When ordered Sn0.4Si0.2Ge0.4 (space group R3m, No. 160) (at 6 GPa) is calculated with HSE06, the atomic volume is 24.8 Å³/atom.